DFT results

[DFT (r2SCAN)] FeCo5 (Cmmm), (151) surface: workfunction = 4.67 eV
[DFT (r2SCAN)] Ti2Ni-type Mg₂Pd(111) surface: workfunction = 3.17 eV
[DFT (r2SCAN)] Fe₄CoGa₂(11-20) surface (R-3m): workfunction = 4.67 eV
[DFT (r2SCAN)] L10 PtZn(101) surface: workfunction = 5.02 eV